Calculated properties

formula & system & theory & mean F–Ga distance (defect F to 2 Ga neighbours) [angstrom] & net spin magnetic moment [μB] \\
\hline
wurtzite gallium(III) nitride & S–F defect pair (S$_\text{N}$–F$_\text{i}$), defect charge 0, Cs point symmetry & r²SCAN & 1.983 & 0 \\